DFT results

Formula	Space group	Case	Method	Closest calcium–carbon distance, charge state -2 [Å]	Ca displacement from the ideal lattice site, charge state -2 [Å]
4H-SiC	P63mc	Ca on Si's site, on the 2a site with 4 C neighbours at a mean 1.88 Å	HSE06	2.23	0.08